GaN–a-Lu0.7Si0.3O1.65 interface / r²SCAN with hybrid band edges (remark: a learned potential made the glass; this method failed a lab check: barrier for electrons) / conduction band offset (Lu0.7Si0.3O1.65 relative to GaN): 2.347 eV